Simulation summary

NiGeTe (space group Pmn2$_{1}$); HSE06; calculated energy gap including spin-orbit interaction 0.00 eV
PdLaP (space group P6$_{3}$/mmc); r²SCAN; interband ε$_{2}$ at 0.5 eV 2.2; interband ε$_{2}$ at 0.75 eV 1.7; interband ε$_{2}$ at 1 eV 2.8; interband ε$_{2}$ at 1.25 eV 5.9; interband ε$_{2}$ at 1.5 eV 13; interband ε$_{2}$ at 2 eV 22
AuNiMn (space group Imm2); r²SCAN; N(E$_{F}$) 0.32 per eV per atom
MnTl$_{3}$NaCl$_{6}$ (space group R-3c); r2SCAN+U+rVV10; mean Bader atomic volume of sodium 9.5 Å3; mean Bader atomic volume of thallium 30.4 Å3; mean Bader atomic volume of manganese 11.2 Å3; mean Bader atomic volume of chlorine 30.2 Å3